DFT results

Within PET-OMAD-S (machine-learned potential), hcp hafnium (P6$_{3}$/mmc, hexagonal) ((10$\bar{1}$0) biaxial strain, ε = -1.5%) is found to have an E$_{strain}$ of 5.625 meV atom⁻¹ and an average in-plane normal stress (+ tensile, − compressive) of -2.763 GPa. Within PET-OMat-S (machine-learned potential), luzonite-type In3GaAs4 (P-43m) (+3% biaxial strain in the (001) plane, other dimensions held) is found to have an E$_{strain}$ of 16.65 meV atom⁻¹ and an average in-plane normal stress (+ tensile, − compressive) of 2.943 GPa. ordered Sn$_{0.5}$Si$_{0.5}$O$_{2}$ (I4$_{1}$md, tetragonal) ([001] axis strained uniaxially by -0.5%) was studied in rigid-ion Morse (force field), where its E$_{strain}$ equals 0.360 meV atom⁻¹ and its uniaxial normal stress (compression negative) equals -2.279 GPa. Within PET-OMAD-S (machine-learned potential), ordered Ta$_{0.5}$Nb$_{0.5}$N (P$\bar{6}$, hexagonal) ([0001] axis strained uniaxially by +2%) is found to have an E$_{strain}$ of 7.036 meV atom⁻¹ and a uniaxial normal stress (compression negative) of 9.967 GPa. SnGe$_{5}$ (Imm2, orthorhombic) ((100) biaxial strain, ε$_{∥}$ = +2.4%, ε$_{⊥}$ = 0) was studied in MACE-MPA-0 (machine-learned potential), where its E$_{strain}$ equals 12.43 meV atom⁻¹ and its average in-plane normal stress (+ tensile, − compressive) equals 3.064 GPa. Within DFT (PBE), ordered In$_{0.5}$Ga$_{0.5}$N (R3m, rhombohedral) ((0001) biaxial strain, ε = -1.2%) is found to have an E$_{strain}$ of 3.832 meV atom⁻¹ and an average in-plane normal stress (+ tensile, − compressive) of -3.634 GPa. Within PET-MAD-S 1.6 (machine-learned potential), CaY (Pm$\bar{3}$m, cubic) ([110] axis strained uniaxially by -2%) is found to have an E$_{strain}$ of 0.987 meV atom⁻¹ and a uniaxial normal stress (compression negative) of -0.344 GPa. A 2D slab of cadmium(II) iodide (CdI$_{2}$) (biaxial in-plane strain ε = +3%) was studied in PBEsol+D3, where its E$_{strain}$ equals 11.91 meV atom⁻¹ and its mean normal membrane stress (tension positive) equals 1.171 N/m. CdZnCl2Br2 (Cm) (+3% biaxial strain in the (100) plane, other dimensions held) was studied in PBE+D3(BJ), where its E$_{strain}$ equals 9.867 meV atom⁻¹ and its average in-plane normal stress (+ tensile, − compressive) equals 2.192 GPa. Within SevenNet-0 (machine-learned potential), CuSn (P6/mmm, hexagonal) ((0001) biaxial strain, ε = +2.4%) is found to have an E$_{strain}$ of 6.165 meV atom⁻¹ and an average in-plane normal stress (+ tensile, − compressive) of 1.945 GPa. Pt$_{6}$GeSi$_{2}$ (P$\bar{6}$2m, hexagonal) ((0001) biaxial strain, ε = +2%) was studied in DFT (PBE) (remark: doubtful), where its E$_{strain}$ equals 4.092 meV atom⁻¹. Sc3AlN4 (Cmmm) (-0.8% biaxial strain in the (001) plane) was studied in DFT (PBEsol), where its E$_{strain}$ equals 2.328 meV atom⁻¹ and its average in-plane normal stress (+ tensile, − compressive) equals -4.146 GPa. Within CHGNet 0.3.0 (machine-learned potential), RuWO$_{5}$ (Amm2, orthorhombic) ((010) biaxial strain, ε = +0.75%) is found to have an E$_{strain}$ of 1.502 meV atom⁻¹ and an average in-plane normal stress (+ tensile, − compressive) of 2.253 GPa. Within PBE+D3(BJ), ordered W$_{0.75}$Mo$_{0.25}$S$_{0.5}$Se$_{1.5}$ (P3m1, trigonal) ([1$\bar{1}$00] axis strained uniaxially by -3%) is found to have an E$_{strain}$ of 11.65 meV atom⁻¹ and a uniaxial normal stress (compression negative) of -6.533 GPa. MoCo$_{9}$ (P$\bar{6}$m2, hexagonal) ((0001) biaxial strain, ε = +0.8%) was studied in SevenNet-0 (machine-learned potential), where its E$_{strain}$ equals 1.989 meV atom⁻¹ and its average in-plane normal stress (+ tensile, − compressive) equals 3.449 GPa. Within MACE-MPA-0 (machine-learned potential), TaWMo (Fmm2, orthorhombic) ((001) biaxial strain, ε = +3%) is found to have an E$_{strain}$ of 36.98 meV atom⁻¹ and an average in-plane normal stress (+ tensile, − compressive) of 10.90 GPa. Within PET-OMAD-S (machine-learned potential), NiAs-type molybdenum mononitride (P6$_{3}$/mmc, hexagonal) ((0001) biaxial strain, ε = +2%) is found to have an E$_{strain}$ of 13.71 meV atom⁻¹ and an average in-plane normal stress (+ tensile, − compressive) of 11.00 GPa. Within PET-MAD-S 1.6 (machine-learned potential), Ni$_{4}$B$_{3}$ (Pnma, orthorhombic) ((001) biaxial strain, ε = -1%) is found to have an E$_{strain}$ of 1.807 meV atom⁻¹ and an average in-plane normal stress (+ tensile, − compressive) of -3.572 GPa. Within DFT (PBE), MgZn3O4 (I-42m) (-0.75% biaxial strain in the (001) plane) is found to have an E$_{strain}$ of 0.484 meV atom⁻¹ and an average in-plane normal stress (+ tensile, − compressive) of -0.784 GPa. TiSnS$_{4}$ (P$\bar{3}$m1, trigonal) ((0001) biaxial strain, ε = +0.8%) was studied in SevenNet-0+D3(BJ) (machine-learned potential), where its E$_{strain}$ equals 1.221 meV atom⁻¹ and its average in-plane normal stress (+ tensile, − compressive) equals 1.190 GPa. Within DFT (PBEsol), ferric sulfide (Fe$_{2}$S$_{3}$) (R$\bar{3}$c, rhombohedral) ([0001] axis strained uniaxially by +3%) is found to have an E$_{strain}$ of 5.964 meV atom⁻¹ and a uniaxial normal stress (compression negative) of 4.776 GPa. HfTa$_{2}$Nb$_{2}$C$_{5}$ (Cm, monoclinic) ((001) biaxial strain, ε = +0.8%) was studied in PET-OMAD-S (machine-learned potential), where its E$_{strain}$ equals 2.325 meV atom⁻¹ and its average in-plane normal stress (+ tensile, − compressive) equals 4.165 GPa. A sheet of WMoTe4 (-1% biaxial strain in its plane) was studied in SevenNet-l3i5 (machine-learned potential), where its E$_{strain}$ equals 2.323 meV atom⁻¹ and its mean normal membrane stress (tension positive) equals -1.022 N/m. MgTaNbO$_{6}$ (P$\bar{4}$2$_{1}$m, tetragonal) (-2.4% uniaxial deformation along [001], cell otherwise fixed) was studied in MACE-MPA-0 (machine-learned potential), where its E$_{strain}$ equals 8.335 meV atom⁻¹ and its uniaxial normal stress (compression negative) equals -9.594 GPa. cassiterite (stannic oxide) ([001] axis strained uniaxially by -0.8%) was studied in optB88-vdW, where its E$_{strain}$ equals 0.689 meV atom⁻¹ and its uniaxial normal stress (compression negative) equals -2.152 GPa. Within PET-OMAD-S (machine-learned potential), tetragonal pentatungsten trisilicide (+2% uniaxial deformation along [001], cell otherwise fixed) is found to have an E$_{strain}$ of 6.632 meV atom⁻¹ and a uniaxial normal stress (compression negative) of 7.202 GPa. 1T-tin(IV) selenide (P$\bar{3}$m1, trigonal) ([0001] axis strained uniaxially by -2.25%) was studied in PBE+D3(BJ), where its E$_{strain}$ equals 1.158 meV atom⁻¹ and its uniaxial normal stress (compression negative) equals -0.631 GPa. MgZnPI (P3m1, trigonal) ((0001) biaxial strain, ε = -0.8%) was studied in PET-OMat-S (machine-learned potential), where its E$_{strain}$ equals 1.121 meV atom⁻¹ and its average in-plane normal stress (+ tensile, − compressive) equals -0.776 GPa. Within GFN1-xTB (tight binding), PtNi$_{3}$Si$_{4}$ (Pm, monoclinic) ((001) biaxial strain, ε = -1.5%) (remark: doubtful: it relaxed to a cell whose proportions differ from the given one's by over 8%) is found to have an E$_{strain}$ of 2.173 meV atom⁻¹ and an average in-plane normal stress (+ tensile, − compressive) of -1.510 GPa. Within MACE-MPA-0+D3(BJ) (machine-learned potential), α-TiNBr (Pmmn) (-4.5% uniaxial strain along [001], other dimensions held) is found to have an E$_{strain}$ of 6.689 meV atom⁻¹ and a uniaxial normal stress (compression negative) of -3.168 GPa. RuMn$_{3}$O$_{8}$ (Pm, monoclinic) ([100] axis strained uniaxially by +0.8%) was studied in MACE-MPA-0 (machine-learned potential) (remark: not the ground state), where its E$_{strain}$ equals 0.130 meV atom⁻¹ and its uniaxial normal stress (compression negative) equals 0.507 GPa. Sn3Ge4Si3 (Cm) (+3% biaxial strain in the (11-20) plane, other dimensions held) was studied in vdW-DF-C09, where its E$_{strain}$ equals 20.14 meV atom⁻¹ and its average in-plane normal stress (+ tensile, − compressive) equals 3.690 GPa.